Computed values

HfCuGaGe (space group No. 129)
functional: DFT-r2SCAN
EFG Vzz (Hf): 1.29 ×10²¹ V/m²
Hf quadrupolar asymmetry parameter ηQ: 0.00
absolute value of eQV_zz/h at the hafnium nucleus: 105 MHz
position of the highest-frequency peak in the hafnium NQR spectrum: 22.5 MHz
EFG Vzz (Cu): 0.16 ×10²¹ V/m²
Cu quadrupolar asymmetry parameter ηQ: 0.00